Task: estimate the HSE06 result for Hf<sub>3</sub>Ti<sub>2</sub>In (Cmmm, orthorhombic) (at 6 GPa).
Answer: density of states within about 0.2 eV of the Fermi level 0.732 states/eV per atom

Q: What does r2SCAN+SOC give for TiNb2Ta2N5 (P3m1)?
A: The density of states within about 0.2 eV of the Fermi level is 0.275 states/eV per atom.

Task: estimate the HSE06 result for Cd<sub>2</sub>GaAl<sub>2</sub> (P2/m, monoclinic).
Answer: density of states within about 0.2 eV of the Fermi level 0.377 states/eV per atom

Q: What does r2SCAN+rVV10+SOC give for TiWGe2Si2 (C2)?
A: The density of states within about 0.2 eV of the Fermi level is 0.315 states/eV per atom.

Task: estimate the HSE06 result for Ta3Li2 (I4/mmm) (on the lattice of Ta3Cu2).
Answer: density of states within about 0.2 eV of the Fermi level 0.471 states/eV per atom

Q: What does PBEsol give for SrCaPtAu (F-43m, cubic)?
A: The density of states within about 0.2 eV of the Fermi level is 0.483 states/eV per atom, the mean Fermi velocity is 6.855 10⁵ m/s, the shear modulus (Hill average) is 23.09 GPa, the Young's modulus (Hill average) is 61.42 GPa, the elastic constant C11 is 90.29 GPa and the elastic constant C12 is 45.27 GPa.

Q: What does PBEsol give for AgCu<sub>2</sub>AsTe<sub>4</sub> (I-42m, tetragonal) (+1.6% biaxial strain parallel to (001))?
A: The density of states within about 0.2 eV of the Fermi level is 0.302 states/eV per atom, the energy relative to the unstrained cell is 2.318 meV/atom and the mean in-plane stress, positive in tension is 0.846 GPa.

Q: What does r²SCAN give for PtIrAl<sub>2</sub> (Fm-3m, cubic)?
A: The density of states within about 0.2 eV of the Fermi level is 0.581 states/eV per atom and the mean Fermi velocity is 5.283 10⁵ m/s.

Q: What does r²SCAN give for BaPtGaSn<sub>2</sub> (I4mm, tetragonal)?
A: The density of states within about 0.2 eV of the Fermi level is 0.330 states/eV per atom, the Drude plasma energy (mean over directions) is 3.829 eV, the Drude plasma energy (in the basal plane) is 3.635 eV, the Drude plasma energy (along c) is 4.188 eV, the resistivity times mean free path, ρλ (mean over directions) is 24.30 10⁻¹⁶ Ω m² and the resistivity times mean free path, ρλ (in the basal plane) is 26.80 10⁻¹⁶ Ω m².

Q: What does TM give for RuTiAl (I4mm, tetragonal) (under +6.75% shear between [110] and [001])?
A: The density of states within about 0.2 eV of the Fermi level is 0.885 states/eV per atom, the mean Fermi velocity is 2.005 10⁵ m/s, the spin polarisation near the Fermi level is -4.46 %, the largest spin moment on one atom is 0.413 μB, the energy relative to the unstrained cell is 22.72 meV/atom and the shear stress is 7.216 GPa.

Task: estimate the PBEsol result for TiRuAuPt (Pmmm).
Answer: density of states within about 0.2 eV of the Fermi level 0.671 states/eV per atom, mean Fermi velocity 3.335 10⁵ m/s, shear modulus (Hill average) 122.1 GPa, Young's modulus (Hill average) 314.2 GPa, Drude plasma energy (mean over directions) 4.184 eV and resistivity times mean free path, ρλ (mean over directions) 11.68 10⁻¹⁶ Ω m²

Task: estimate the r2SCAN-L result for TiTaHfAl<sub>5</sub> (P4/mmm, tetragonal).
Answer: density of states within about 0.2 eV of the Fermi level 0.408 states/eV per atom